Computed values

monoclinic Al₇BN₈ (No. 8), interstitial arsenic atom (Asᵢ), defect formation energy minimized over growth conditions by r2SCAN with HSE06 band edges → energy of defect formation with the Fermi level at the gap centre 5.91 eV
BaMgTe2 (Pnma), K on Ba's site, in the growth that favours it most by r2SCAN+rVV10 with HSE06 band edges (remark: further charges may be stable) → energy of defect formation with the Fermi level at the gap centre -0.33 eV